Computed values

With r2SCAN, we obtain for B segregated to the coincidence interface between Ru(0001) and O-terminated alpha-quartz SiO2(0001) (most stable solute position, Γ = 1/0.82 atoms/nm², 13:4 interface supercell, twisted by 13.9°, SiO2 lattice strained -0.9% and -0.9%) (remark: an idealized interface, with no sites tried inside the SiO2) a shortest B-O distance from the solute of 1.36 Å, a net atomic charge of the B solute (Bader) of 1.59 e and a Voronoi cell volume of the B solute of 8.9 Å³.